r2SCAN gives a rhenium substitutional on titanium in TiO2-II (1/8 substitution) a calculated ε(lowest unoccupied) − ε(highest occupied) of 0.841 eV. r2SCAN+D3(BJ) predicts that neutral antisite sulfur on the selenium sublattice (site 1 of 7) in Sn3ZrSSe7 (P1) (simulation box of 24 atoms) has a calculated ε(lowest unoccupied) − ε(highest occupied) of 0.173 eV. optB86b-vdW gives SnPbSe2 (R-3m) (remark: doubtful: the k-points may have missed a band edge, or a crossing of bands) a calculated ε(lowest unoccupied) − ε(highest occupied) of 0.069 eV. rev-vdW-DF2 predicts that a cadmium substitutional on aluminum in Al2Ta3C (P4_132) (with 12.5% cadmium) has a calculated ε(lowest unoccupied) − ε(highest occupied) of 0.000 eV.